Mn2YH6 [F-43m] was studied in DFT-r2SCAN, where its ΔE_f equals -0.38 eV per atom.

Pd5CaAs3 [Cmcm] (no spin) was studied in r²SCAN+rVV10, where its ΔE_f equals -0.58 eV per atom.

Within r²SCAN+rVV10, Sr2CsBr4Cl [I4/mcm] is found to have a ΔE_f of -2.43 eV per atom.

Within r²SCAN+rVV10, Na3I2Cl [P-3m1] is found to have a ΔE_f of -1.67 eV per atom.